Simulation summary

r2SCAN+rVV10 gives initially bare amorphous HfO2, after adsorbing 15.1 HCl per nm² (1.20 nm² cell) (remark: a rebuilt layer, which a real surface needn't reach; one patch of a glass that a learned potential made) a Q_Bader (mean) of added Cl bound to 1 Hf of -0.65 e and a mean Cl-Hf bond length for added Cl bonded to 1 Hf of 2.425 angstrom. r2SCAN+rVV10//rev-vdW-DF2 gives diplatinum silicide (Pt2Si) [I4/mmm] (remark: not checked against measurements) a free energy of formation at 200 °C from harmonic phonons of -0.748 eV per atom, a free energy of formation at 300 °C from harmonic phonons of -0.747 eV per atom and a free energy of formation at 400 °C from harmonic phonons of -0.747 eV per atom. rev-vdW-DF2//r2SCAN+rVV10 gives tetrakis(dimethylamido)hafnium adsorbed on a full inhibitor layer of butanethiol (bound by BuSH + OH* → C4H9S* + H2O; 5.2 per nm²) on a-InGaZnO4 slab with 6.9 surface OH per nm² (1.16 nm² supercell) (remark: not checked against measurements; one patch of a glass that a learned potential made; the slab has a lower form) an energy of molecular adsorption, with negative values meaning bound of -0.66 eV. rev-vdW-DF2 gives the reaction chd* → cyclo[CH2CHCHCHCHCH]* + H* on Mo/N-terminated β-Mo2N(001) (chd: 1,3-cyclohexadiene) (remark: this method missed its lab check) a forward barrier Ea,fwd, referenced to the adsorbed reactant of 0.61 eV and an apparent activation barrier, referenced to the gas-phase reactant of -2.12 eV. r2SCAN+rVV10 gives the removal of one surface atom as ZrF4(g) on rearranged fluorinated (-111)-oriented monoclinic ZrO2 surface with F, after adsorption of 6.0 × 10¹⁴ HF molecules/cm² (1.33 nm² surface cell) (remark: not checked against measurements; a rebuilt layer, which a real surface needn't reach; an upper bound) a ΔE_rem (minimum over sites found, any ligands supplied by the surface) of 2.76 eV. transition-state theory on RPBE with PBEsol's prefactor predicts that a lone Ru adatom at an A step (square microfacet) of Ru(0001), with Mg at every third step-edge site (remark: the same calculation in r2SCAN+rVV10 missed its lab check on barriers; the adatom is metastable, as it's lower once it enters or rearranges the surface; the added element's arrangement is assumed; the prefactor is assumed, and may be tenfold off) has an interlayer mass-transport rate per path, exchange mechanism, downward, at 25 °C of 5100 s⁻¹, an interlayer mass-transport rate per path, exchange mechanism, downward, at 100 °C of 300000 s⁻¹, an interlayer mass-transport rate per path, exchange mechanism, downward, at 250 °C of 3.1e+07 s⁻¹ and an interlayer mass-transport rate per path, exchange mechanism, downward, at 400 °C of 4.1e+08 s⁻¹. r2SCAN+rVV10 predicts that the reaction P=O + HF → P(F)-OH of one molecule with one P=O bond in borophosphosilicate glass with three B and two P to 14 Si (modelled as Si28B6P4O75) (at one 1.45 Å bond picked for a low transition state, with the attacked P bonded to 4 O, and the double bond's O to 1 P, with the molecule beside it, before it reacts) (remark: the glass is a bond-switching model) has a net charge on the attacked P by Bader partitioning of 3.78 e, a double-bond O Bader charge of -1.47 e, a net atomic charge of the molecule's F from Bader analysis of -0.81 e and a Bader charge q(H) of the transferred atom of 0.75 e. ωB97X-D3(BJ) predicts that gaseous InMe(OEt)⁺ (singlet, cation of: ethoxo(methyl)indium) has a ZPE of 2.898 eV. HSE06 on r2SCAN+rVV10 geometries gives ZrO2 in the monoclinic P21/c phase with cation-site fractions of 6.25% Y and 3.12% Ce and a compensating O-site vacancy fraction of 1.56% (zero stress, one Zr29Y2CeO63 special quasirandom structure (SQS)) (remark: not checked against measurements) a calculated Eg (counting any defect levels) of 3.62 eV. DFT-r2SCAN gives polar orthorhombic (Pca21) HfO2 with Cr on 18.8% of the cation sites and compensating vacancies on 4.69% of the O sites (stress-free, one quasi-random Hf26Cr6O61 cell, single domain, axis 1 the long one and 3 along the polarization as counted from fluorite) (remark: not checked against measurements) a stiffness coefficient C44 of 82 GPa, a stiffness coefficient C55 of 47 GPa and a stiffness coefficient C66 of 86 GPa. scalar-relativistic r2SCAN gives an isolated neutral S–Au atom pair (sign convention: + for a positive Au end, state: lowest found) an electric dipole moment at an internuclear distance of 1.3 Å of 1.43 D, an electric dipole moment at an internuclear distance of 1.4 Å of 1.63 D, an electric dipole moment at an internuclear distance of 1.5 Å of 1.80 D, an electric dipole moment at an internuclear distance of 1.6 Å of 1.95 D, an electric dipole moment at an internuclear distance of 1.8 Å of 2.20 D and an electric dipole moment at an internuclear distance of 2 Å of 2.36 D. DFT (LDA) gives P42/nmc tetragonal Hf0.5Zr0.5O2, Ga on 6.25% of cation sites, compensating O vacancies on 1.56% of O sites (on a (001) polar-phase template at -2% epitaxial strain, in its own energetically favored orientation, one Hf15Zr15Ga2O63 quasirandom configuration) (remark: not checked against measurements; the tetragonal cell is distorted, and is tetragonal only on average) a shortest pseudocubic lattice parameter of 4.886 angstrom, an intermediate edge length of the pseudocubic cell of 5.082 angstrom and a longest pseudocubic lattice parameter of 5.121 angstrom.